{"formula": "tin iridium sulfide SnIrS", "sg": "P2_1/c", "xc": "r²SCAN+rVV10", "bulk modulus K [GPa]": 150}
{"formula": "molybdenum ruthenium hydride Mo3Ru3H4", "sg": "P3m1", "xc": "r2SCAN", "bulk modulus K [GPa]": 292}
{"formula": "Cr3Si-type Nb3Os", "xc": "PBE", "bulk modulus K [GPa]": 226}
{"formula": "intermetallic GdPtZn", "sg": "Pnma", "xc": "PBE", "bulk modulus K [GPa]": 97}
{"formula": "tantalum nitride TaN", "sg": "I4_1md", "case": "treated as non-magnetic", "xc": "r2SCAN", "bulk modulus K [GPa]": 359, "experiment": "TaN (phase not stated): bulk modulus = 288 GPa"}
{"formula": "Sm2Rh15", "sg": "R-3m", "xc": "PBE", "bulk modulus K [GPa]": 191}
{"formula": "barium tantalum selenide BaTa2Se4", "sg": "Pmm2", "xc": "r²SCAN+rVV10", "bulk modulus K [GPa]": 72}
{"formula": "europium cadmium silicide EuCdSi", "sg": "P-62m", "xc": "r2SCAN", "bulk modulus K [GPa]": 56}
{"formula": "lanthanum nickel boride LaNi3B", "sg": "Imma", "xc": "r2SCAN", "bulk modulus K [GPa]": 127}
{"formula": "intermetallic Sc2MgGa2", "sg": "P4/mbm", "xc": "r2SCAN", "bulk modulus K [GPa]": 76}
{"formula": "rubidium calcium arsenide RbCaAs", "sg": "Pnma", "xc": "r²SCAN+rVV10", "bulk modulus K [GPa]": 30}
{"formula": "potassium scandium zirconium oxide K3Sc3Zr2O10", "sg": "Cm", "xc": "r²SCAN+rVV10", "bulk modulus K [GPa]": 82}
{"formula": "palladium antimonide Pd2Sb", "sg": "P2_1/m", "case": "treated as non-magnetic", "xc": "r2SCAN", "bulk modulus K [GPa]": 129}
{"formula": "yttrium bismuth oxide YBiO4", "sg": "P2/c", "xc": "r2SCAN", "bulk modulus K [GPa]": 134}
{"formula": "intermetallic YRhIr", "sg": "Imma", "xc": "r2SCAN", "bulk modulus K [GPa]": 191}
{"formula": "Nb2NiB2H", "sg": "P4/mbm", "xc": "r2SCAN", "bulk modulus K [GPa]": 262}
{"formula": "Tl2SeO3", "sg": "Cm", "xc": "r²SCAN+rVV10", "bulk modulus K [GPa]": 24}
{"formula": "B2 TiRu", "xc": "r2SCAN", "bulk modulus K [GPa]": 231}
{"formula": "lanthanum gold antimonide La2Au7Sb3", "sg": "R32", "xc": "r2SCAN", "bulk modulus K [GPa]": 87}
{"formula": "thallium lead tin sulfide Tl2PbSnS4", "sg": "P2_12_12", "xc": "r²SCAN+rVV10", "bulk modulus K [GPa]": 32}
{"formula": "PtPb2", "sg": "I4/mcm", "xc": "r2SCAN", "bulk modulus K [GPa]": 83}
{"formula": "gadolinium cobalt germanide GdCoGe3", "sg": "I4mm", "xc": "r2SCAN", "bulk modulus K [GPa]": 108}
{"formula": "intermetallic Os3Ir2Cu3", "sg": "R3m", "xc": "r2SCAN", "bulk modulus K [GPa]": 280}
{"formula": "thallium niobium fluoride TlNbF6", "sg": "R-3", "xc": "r²SCAN+rVV10", "bulk modulus K [GPa]": 26}